crystal; system; method; remark; reactive adsorption energy from the gas (negative if exothermic) [eV]
SiH2Cl2 adsorbate on a bare silicon (100) substrate, p(2×2) buckled-dimer surface; coverage 0.85 per nm², reacted: split into SiH2Cl (on Si) and Cl (on Si), 1 Si-Cl bond opened; ωB97M-V//r2SCAN+rVV10; "the same calculation in r2SCAN+rVV10 missed its lab check; other products may be lower"; -2.51